Simulation summary

The reaction O-Mn(EtCp)* + HCOOH → O-Mn(O2CH)* + EtCpH (co-reactant's ligand exchange; following O-H* + Mn(EtCp)2 → O-Mn(EtCp)* + EtCpH; the grafted Mn is bonded to one O and one OH of the surface) on hydroxylated (101) surface of α-cristobalite SiO2, 4.9 OH nm⁻², all single silanols (1.63 nm² surface cell) was studied in transition-state theory on rev-vdW-DF2//r2SCAN+rVV10 (remark: r2SCAN+rVV10 missed its lab check on barriers; the products lie above the transition state; this method's largest rise lies between other states), where its log10(k/s⁻¹) from the adsorbed state at 100 °C equals 9.6, its log10(k/s⁻¹) from the adsorbed state at 200 °C equals 10.3, its log10(k/s⁻¹) from the adsorbed state at 300 °C equals 10.8 and its log10(k/s⁻¹) from the adsorbed state at 400 °C equals 11.2. Within RPBE//r2SCAN+rVV10, the ligand transfer F* + Ga(CH3)3 → CH3* + GaF(CH3)2, which hands CH3 to a top Al atom (originally bonded to 2 O and 2 F) on fluorinated α-Al2O3(0001) with 10.2 F/nm² (1.37 nm² surface cell) (remark: not checked against measurements; the starting site has a lower form) is found to have a ΔE (separated reactants → separated products) of 0.31 eV. the reaction C2H2* → 2 CH* on Al-terminated θ-CuAl2(001) precovered with 5.5 N per nm² (surface cell area 1.46 nm²) was studied in optB88-vdW//rev-vdW-DF2 (remark: the same calculation in rev-vdW-DF2 missed its lab check on clean surfaces' barriers; the barrier may be too high, as the path starts above the reactants' lowest state; the surface itself rearranges; the layer rearranges into a higher form than its reference, and a lower one may exist), where its difference in gas-referenced transition-state energy between the covered and clean surfaces (covered − clean) equals -0.21 eV. Within RPBE on r2SCAN+rVV10 geometries, a short-circuited Ir(111)/Hf0.5Zr0.5O2(111)/Ir(111) capacitor with the film in the ferroelectric Pca2_1 phase (6 cation planes thick, ordered alloy, fcc Ir strained to fit the film, abrupt single-domain model, polarization counted from cubic fluorite, with 1 O removed for each outermost cation at its top interface, polarized away from the top interface) (remark: not checked against measurements; includes any change in the interface's reconstruction) is found to have an energy relative to the stoichiometric interface (O2 reference at 0 K, uncorrected) of 2.73 eV per O removed.